Simulation summary

DFT (r2SCAN) run on KLuS2 (R-3m), (0001) surface plane, terminated by a half-occupied layer of K over S, from the bulk band edges (remark: The ionisation energy lies outside the usual range, so it may be wrong) finished: ionization potential = 1.77 eV